r2SCAN+rVV10 run on clean Si(111)-2×2 with adatoms, reaction BCl3(g) → BCl2* + Cl* (dissociative adsorption; BCl2 goes to the Si rest atom and Cl to the Si adatom) at an adatom and the nearest rest atom (bare Si and bare Si), simulation cell of area 1.54 nm² (remark: not checked against measurements) finished: adsorption energy before reaction (negative if bound) = -1.39 eV, reaction energy (from the separated reactants to the product) = -2.13 eV
RPBE//r2SCAN+rVV10 run on α-cristobalite SiO2(101) with 4.9 single silanols per nm², reaction O-MoOCl3* + H2S → O-MoOCl2(SH)* + HCl (co-reactant's ligand exchange; following O-H* + MoOCl4 → O-MoOCl3* + HCl; the grafted Mo is bonded to one O of the surface), 1.63 nm² cell (remark: not checked against measurements) finished: adsorption energy before reaction (negative if bound) = -0.12 eV, reaction energy (from the separated reactants to the separated products) = 0.20 eV, reaction energy (from the separated reactants to the separated products, at the best site found) = 0.18 eV, reaction energy (from the separated reactants to the adsorbed products, before desorption) = 0.08 eV, desorption energy of the gaseous product = 0.13 eV
RPBE//r2SCAN+rVV10 run on otherwise bare Si(001)-2×1 surface with a full top layer of Ge atoms, reaction SiH4(g) → SiH3* + H* (dissociative adsorption) at the two atoms of one dimer (bare Ge and bare Ge), surface supercell of 2.36 nm² (remark: not checked against measurements) finished: adsorption energy before reaction (negative if bound) = 0.07 eV, reaction energy (from the separated reactants to the product) = -0.91 eV
HSE06-D3(BJ)//r2SCAN+rVV10 run on otherwise H-covered Ge(110), reaction SbH3(g) → SbH2* + H* (dissociative adsorption) at two bonded surface atoms (bare Ge and bare Ge), 1.36 nm² cell (remark: not checked against measurements) finished: adsorption energy before reaction (negative if bound) = -0.91 eV, reaction energy (from the separated reactants to the product) = -2.27 eV